{"compound": "CNTa2Ti2", "space_group": "Imm2, No. 44", "method": "DFT-PBEsol", "bulk modulus [GPa]": 218}
{"compound": "Ta3W5", "space_group": "Pmm2", "method": "AM05", "average volume per atom [Å3/atom]": 16.6}